Mo(110)/wz-Al0.67Sc0.33N(0001)/Mo(110) heterostructure under short-circuit conditions, 8 cation planes thick, ordered alloy with zigzag chains of the rarer cation, bcc Mo strained to fit the film, abrupt single-domain model, with Nb in place of the metal of the electrode's first plane at its top interface, polarized toward the top interface; r2SCAN+rVV10 (remark: not checked against measurements); zero-field out-of-plane polarisation of the structure at the film centre, referenced to the layered hexagonal structure: 108.5 μC/cm²; D-field in the middle of the film: 109.4 μC/cm²; out-of-plane strain εzz in the middle of the film (vs. bulk at the same in-plane lattice constants): 0.3 %; average out-of-plane polar displacement of cations relative to anions in the bulk: 0.50 Å
a shorted capacitor of wurtzite Al0.67Sc0.33N (0001) between Ru(0001) electrodes, 8 cation planes thick, ordered alloy with zigzag chains of the rarer cation, hcp Ru strained to fit the film, abrupt single-domain model, with 1/3 N removed for each outermost cation at its top interface, polarized toward the top interface; r2SCAN+rVV10 (remark: not checked against measurements); zero-field out-of-plane polarisation of the structure at the film centre, referenced to the layered hexagonal structure: 103.7 μC/cm²; D-field in the middle of the film: 102.2 μC/cm²; out-of-plane strain εzz in the middle of the film (vs. bulk at the same in-plane lattice constants): -0.1 %; average out-of-plane polar displacement of cations relative to anions in the bulk: 0.50 Å
short-circuited W(110)/ZrO2(001)/W(110) capacitor with a polar Pca2_1 film, 8 cation planes thick, bcc W strained to fit the film, abrupt single-domain model, polarization counted from cubic fluorite, with 1/2 N added for each outermost cation at its top interface, polarized away from the top interface; r2SCAN+rVV10 (remark: not checked against measurements); P⊥ (E = 0, mid-film structure, vs. cubic fluorite): 58.0 μC/cm²; D-field in the middle of the film: 59.1 μC/cm²; out-of-plane strain εzz in the middle of the film (vs. bulk at the same in-plane lattice constants): -0.3 %; average out-of-plane polar displacement of cations relative to anions in the bulk: 0.29 Å